formula  symmetry  case  method  remark  result
W4NbS10  Cm, no. 8  -  r2SCAN meta-GGA  doubtful: it includes the strain energy of another functional's geometry  formation energy per atom -0.98 eV/atom
ZnInScN  Cmcm, no. 63  -  DFT (PBEsol)  -  DOS within ~0.4 eV of EF 0.303 states/eV per atom
Pt2TaS3Se3  P3m1, no. 156  neutral Pt vacancy (site 2 of 2), calculated in a cell of 36 atoms  HSEsol  -  DOS within ~0.4 eV of EF 0.188 states/eV per atom
Mn2Fe5Al  I4/mmm  (100) surface, 9.7 Å film  HSE06 hybrid DFT  doubtful: it includes the strain energy of another functional's geometry  surface formation energy 1.35 J/m^2
PtTe  R-3m, no. 166  -  r2SCAN+rVV10  -  DOS within ~0.4 eV of EF 0.440 states/eV per atom
Al5Ni(11-20) surface  P-3m1, no. 164  film 8.4 angstroms in thickness  mBEEF  doubtful: it includes the strain energy of another functional's geometry  surface formation energy 1.23 J/m^2
GaHgTeI  -  sheet  r2SCAN meta-GGA  doubtful  electron affinity χ 3.80 eV
RuLaBa2O6  R-3, no. 148  Se incorporated on the O sublattice, 1 out of 18  r2SCAN meta-GGA  not the ground state  total spin moment per cell 9 Bohr magnetons; maximum local spin moment 1.802 Bohr magnetons
Ag6YMg  C2/m, no. 12  neutral Ag vacancy (next to 8 Ag, 1 Mg and 3 Y), 32-atom simulation cell, with respect to the elemental phases  r2SCAN meta-GGA  -  defect formation enthalpy ΔHf 0.75 eV
InSnCrF6  P3  sheet, 1 layer  rev-vdW-DF2  -  cleavage energy 0.38 J/m^2
Ba3Mg4La  P4/mmm  -  HSEsol  -  DOS within ~0.2 eV of EF 0.692 states/eV per atom
AlPtMo3Ti3  R3, no. 146  Cd incorporated on the Al sublattice, 1 out of 4  r2SCAN meta-GGA  -  DOS within ~0.4 eV of EF 0.851 states/eV per atom